PET-MAD-S 1.6 (machine-learned potential) predicts that the point defect Cu_Pd in Al2 Pd1 Pt1 Zr2 (P-6m2, No. 187) (1 in 6) has a substitution energy of 1.01 eV. HSE06 predicts that Cd substituting for Ag in AgP3O8 (C2/m) (1 in 4) has a substitution energy of 0.54 eV. r²SCAN gives Ag substituting for Mg (site 5 of 7) in Mg14ZrAl (Amm2) (1 in 28) a substitution energy of -0.33 eV. rVV10 predicts that the point defect Ir_S in Ga1 S1 (R-3m, No. 166) (1 in 14) has a substitution energy of 3.64 eV. r²SCAN predicts that the point defect Ta_W (site 2 of 3) in Mo1 V6 W5 (C2/m, No. 12) (1 in 10) has a substitution energy of 0.25 eV. r2SCAN+rVV10 gives the point defect Ni_Au in Au1 Mg2 Sn1 (P4/mmm, No. 123) (1 in 8) a substitution energy of 1.12 eV. MACE-MPA-0 (machine-learned potential) predicts that the point defect Se_S (site 3 of 4) in Nb2 S8 Ta1 W1 (P-6m2, No. 187) (1 in 32) (remark: doubtful: it includes the strain energy of another functional's geometry) has a substitution energy of 0.37 eV. r²SCAN predicts that the point defect Pb_Cr in Ca2 Cr1 O6 Ta1 (C2/m, No. 12) (1 in 4) (remark: not the ground state; doubtful) has a substitution energy of 6.05 eV.